First-principles data

Q: What does ωB97M-V//r2SCAN+rVV10 give for N₂H₄ adsorbed on Cl-terminated Ge(100)-(2×1) with one Cl per dimer atom (non-dissociative adsorption, θ = 0.78 nm⁻²) (remark: not checked against measurements)?
A: The E_slab+ads − E_slab − E_ads,free is -0.59 eV.

Task: estimate the rev-vdW-DF2 result for titanium cluster (n = 5) on a monolayer MoTe₂ support (before reaction with the surface) (remark: the same calculation in r2SCAN+rVV10 missed its lab check; the flat form isn't level).
Answer: energy of the heaped or upright form relative to the flat-lying form -1.22 eV

Q: What does BEEF-vdW on rescaled rev-vdW-DF2 geometries give for subsurface interstitial O under the Ru(0001) surface (the most weakly bound atom of an adsorbed layer of 10.5 O atoms/nm² (6 per cell), with the others left on the surface, most stable site up to 2.15 Å deep) (remark: the same calculation in rev-vdW-DF2 missed its lab check on pure metals)?
A: The energy with respect to surface-adsorbed O is 2.44 eV.

Task: estimate the r2SCAN result for a tantalum–hydrogen defect pair (Ta_Hf–Hᵢ) in ferroelectric orthorhombic HfO₂ (charge -3, C1 symmetry, local vibrational mode: the 3rd highest of 3) (remark: its lab check passed, but had no case like this; may lie within the host's longitudinal optical band).
Answer: harmonic wavenumber ν̃ 798 cm-1

Q: What does r2SCAN+rVV10 give for the band of the O-H stretch of OH bonded to Si (2 modes per cell) at the reacting site after the step Ga-O-H* + HfCl4 → Ga-O-HfCl3* + HCl (earlier: GaMe3 binds at O-H and loses Me as CH4, then H2O replaces the grafted group's Me with OH, releasing CH4 (twice)) on (101)-oriented alpha-cristobalite SiO₂ with 4.9 Q3 Si-OH surface sites per nm² (lateral cell size 1.6 nm²) (remark: such values missed their lab check in r2SCAN+rVV10; the product may have lower forms)?
A: The mean harmonic wavenumber weighted by IR intensity is 3810 cm-1, the 0→1 transition wavenumber (Morse oscillator estimate) is 3624 cm-1 and the harmonic wavenumber after deuteration (H → D) is 2775 cm-1.

Q: What does PBEsol ΔSCF on r2SCAN+rVV10 geometries give for a surface Si atom (bonded to O and 2 Si, and to Cl of the adsorbate; 1.5 Å below the adsorbate-free surface's top heavy atom) beside reacted SnCl4 (split into Cl3Sn (on Si) and Cl (on Si)) on Si(100)-(2×1) with every dimer capped by one OH and one H, the OH groups aligned on one side of the row (adsorbate coverage of 0.85 per nm²) (remark: its lab check passed, but had no case like this; the surface is metastable, as it has a lower form; other products may be lower)?
A: The binding energy Eb of the silicon 2p3/2 level with respect to the vacuum level of the surface without adsorbates (calibrated to one measured line) is 105.29 eV and the Si 2p3/2 binding energy shift relative to the substrate peak is 1.58 eV.

Q: What does DD-r2SCAN give for substitutional cadmium on the tin site (CdSn) in rutile SnO₂ (space group P4₂/mnm, tetragonal) (overall spin moment 2 μB when the defect charge is 0, 1 μB when it is -1) (remark: such values missed their lab check)?
A: The vertical emission energy for radiative electron capture at charge state 0 is 1.97 eV, the E_opt (vertical), electron photoionization to the conduction band from charge -1 is 3.22 eV, the photon energy of vertical emission on hole capture at charge -1, if radiative is 0.77 eV and the optical ionization energy (vertical) for hole detrapping from charge 0 is 2.02 eV.

Q: What does r2SCAN+rVV10 give for the etch step *OH + *OH → *O + H2O(g) (H2O forming from OH and a neighbouring OH; once the site has reacted with 2 HCl) on adsorbate-free RuO₂(110) (lateral cell area of 1.18 nm²) (remark: not checked against measurements; r2SCAN+rVV10's magnetism here may be an artefact; the initial surface may have a lower form)?
A: The reaction barrier is 2.30 eV and the reverse activation barrier relative to the adsorbed products is 1.27 eV.